Computed values

* ScGaTa2O8 (Imm2), at 10 GPa: LAK computed energy band gap 3.27 eV
* MgZn2Se3 (P3m1, #156): PBE computed energy band gap 1.56 eV
* GeSiN2O (P21, #4), biaxially strained by +0.75% in the (010) plane: HSE06@PBE computed energy band gap 5.29 eV
* NbRu2Mn (Fm-3m, #225): PW91 computed energy band gap 0.00 eV
* MgSiO3 (C2/m), -1.5% biaxial strain in the (100) plane: r²SCAN computed energy band gap 5.77 eV; vs measured: unstrained MgSiO3 (enstatite, Pbca): band gap 8.8 eV (300 K, normal-incidence specular reflectance)
* Hf5ZrN6 (P-62m, #189), ε_[0001] = +0.75%, uniaxial: r²SCAN+SOC computed energy band gap 0.00 eV
* ordered PbS0.6Se0.4 (R-3m, #166), biaxially strained by +1.5% in the (0001) plane: PBEsol (remark: doubtful: the gap is so narrow that the bands may be crossed or inverted) computed energy band gap 0.04 eV
* Nb2MoVO8 (Pm, #6), under uniaxial strain of +2% in the [100] direction, other dimensions fixed: PBEsol computed energy band gap 0.00 eV